First-principles data

Crystal	Space group	Functional	Remark	E<sub>mix</sub> (ref. BaAu<sub>3</sub>In<sub>3</sub> and BaAu<sub>3</sub>Tl<sub>3</sub>, both Pmmn) [meV/atom]
In<sub>2</sub>TlAu<sub>3</sub>Ba	Pm, No. 6	TM	doubtful: it includes the strain energy of another functional's geometry	2.570